Crystal  Symmetry  Theory  Result
TlPbOF  P4/nmm  HSE06 hybrid DFT  calculated Eg^dir 3.36 eV
Ba₂Al₂Se₅  Pbca  r2SCAN meta-GGA  calculated Eg^dir 2.97 eV
KAuO2  P21/c  HSE06 hybrid DFT  calculated Eg^dir 2.83 eV
MgZn₂Se₃  Cc  HSE06 hybrid DFT  calculated Eg^dir 2.79 eV
Ba₃Ti₂S₆  I4/mmm  HSE06 hybrid DFT  calculated Eg^dir 1.43 eV; density 3.97 g/cm^3; energy relative to competing phases 21 meV/atom
RbKAgBi  Ama2  HSE06 hybrid DFT  calculated Eg^dir 1.51 eV; calculated band-gap energy (incl. SOC) 1.02 eV
BaCa₂MnPHF₄  R3m  HSE06 hybrid DFT  calculated Eg^dir 2.74 eV; density 3.73 g/cm^3; energy relative to competing phases 84 meV/atom
Cs₃Bi₂Cu₃S₆  C2/m  r²SCANh  calculated Eg^dir 1.61 eV; density 5.05 g/cm^3; energy relative to competing phases 21 meV/atom